α-cristobalite SiO2(101) with 4.9 single silanols per nm², band of the Si-O stretch of O bonded to Hf and Si (mixed with the Hf-O stretch of O bonded to Hf and Si; one mode per cell) at the reacting site before the step O-HfCl3* + H2O2 → O-HfCl2(OOH)* + HCl (earlier: HfCl4 binds at O-H and loses Cl as HCl), 1.6 nm² cell by HSE06-D3(BJ) (remark: not checked against measurements) => infrared intensity (per cell, field normal to the surface) 350 km/mol